## perovskite (BaTiO3)_8 containing 1 Ba-site Na and 1 Ti-site Ta, unstressed Cm phase, single quasi-random configuration, pseudocubic frame with a ≤ b ≤ c
PBEsol on r2SCAN+rVV10 geometries results
remark: not checked against measurements
average a-axis dynamical effective charge of titanium: 6.25 e
average Z*_bb(Ti): 6.25 e
mean cc component of the Born effective charge tensor of Ti: 6.21 e
average a-axis dynamical effective charge of tantalum: 7.90 e
average Z*_bb(Ta): 7.90 e
mean cc component of the Born effective charge tensor of Ta: 7.84 e